monoclinic barium lead thorium oxide (Ba2PbThO6) (P21/c)
functional: r²SCAN shifted to the HSE06 gap
n_b(589 nm): 2.10
principal refractive index at 589 nm (axis nearly normal to the ab plane): 2.10
RI at 589 nm (vibration direction 9° from a): 2.12

triclinic cesium gold iodide (CsAuI6) (P-1)
functional: r²SCAN+rVV10 shifted to the HSE06 gap
n (λ = 589 nm, E at 17° to b): 2.94
refractive index (589 nm, 8° from c): 3.88
RI at 589 nm (vibration direction 31° from a): 3.86

rhombohedral Mg2TeSe (R-3m)
functional: r²SCAN shifted to the HSE06 gap
n_o(589 nm): 2.86
refractive index for 589 nm light polarised parallel to the c-axis: 2.80

C22H20CdN6O10 (P-1)
functional: r²SCAN+rVV10 shifted to the HSE06 gap
RI at 589 nm (vibration direction 48° from a): 1.52
n (λ = 589 nm, E at 36° to b): 1.94
RI at 589 nm (vibration direction 43° from a): 2.21

tetragonal silver nickel fluoride (AgNi2F6) (P42/mnm)
functional: r²SCAN+U shifted to the HSE06 gap
n_o(589 nm): 1.80
refractive index for 589 nm light polarised parallel to the c-axis: 1.84

Sr3Cu2RhO9 (P-3m1)
functional: r²SCAN shifted to the HSE06 gap
n_o(589 nm): 3.34
refractive index for 589 nm light polarised parallel to the c-axis: 3.72

orthorhombic sodium iron oxide (Na2FeO4) (Cmcm)
functional: r²SCAN+U shifted to the HSE06 gap
refractive index at 589 nm for light polarized along a: 2.08
n_b(589 nm): 2.11
refractive index for 589 nm light polarised parallel to the c-axis: 2.10

triclinic Y2Te5O13 (P-1)
functional: r²SCAN+rVV10 shifted to the HSE06 gap
refractive index (589 nm, 40° from c): 2.10
n (λ = 589 nm, E at 15° to b): 2.13
RI at 589 nm (vibration direction 38° from a): 2.17